Simulation summary

transition-state theory on rev-vdW-DF2//r2SCAN+rVV10 run on methylated amorphous SiO2 (a model of SiOCH), with 2.8 Si-CH3 and 1.4 OH per nm², tricarbonyl(trimethylenemethane)ruthenium adsorbed on a full inhibitor layer of (dimethylamino)dimethyl(octyl)silane (bound by SiMe2(nOct)(NMe2) + H* → SiC10H23* + C2H7N; 0.7 per nm²), 1.45 nm² cell, gas at 10 Pa (remark: not checked against measurements; one patch of a glass that a learned potential made; the slab may have a lower form; with estimated vibrations) finished: log10 of the equilibrium fractional coverage by the intact molecule, ignoring reactions (250 °C) = -9.7